{"formula": "CoFe7MnNi5", "sg": "#99", "xc": "PET-OMat-S (machine-learned potential)", "frequency of the lowest Γ-point optical mode (negative values denote imaginary frequencies) [1/cm]": 48.11}
{"formula": "MoRe3S4Te4", "sg": "#160", "case": "-3% isotropic strain within the (0001) plane", "xc": "SevenNet-l3i5 (machine-learned potential)", "E_strained − E_unstrained [meV per atom]": 9.415, "mean biaxial stress (tension positive) [GPa]": -2.387}
{"formula": "NbV2WSi8", "sg": "Pmmm", "case": "at 8 GPa", "xc": "DFT-PBEsol", "calculated band gap [eV]": 0.00}
{"formula": "B2HfTi", "sg": "#11", "case": "-0.5% isotropic strain within the (001) plane", "xc": "DFT (LDA)", "cell volume per atom [Å³ per atom]": 11.3}
{"formula": "MoVS4", "sg": "P-3m1", "xc": "PBE+D3(BJ)", "ΔHf [eV per atom]": -1.01}
{"formula": "BaFe2O6Zr", "sg": "#123", "xc": "DFT (r2SCAN)", "N(E) within ~0.2 eV of EF [states/eV per atom]": 0.450, "spin polarisation of the electronic states near the Fermi level [%]": -61.17, "maximum spin magnetic moment on a single atom [Bohr magnetons]": 3.533}
{"formula": "AuIn3", "sg": "I4/mmm", "xc": "DFT (r2SCAN)", "N(E) within ~0.2 eV of EF [states/eV per atom]": 0.440, "mean Fermi velocity ⟨vF⟩ [10⁵ m/s]": 12.99}
{"formula": "CuIn2Ni3", "sg": "#187", "xc": "MACE-MPA-0 (machine-learned potential)", "cell volume per atom [Å³ per atom]": 14.4}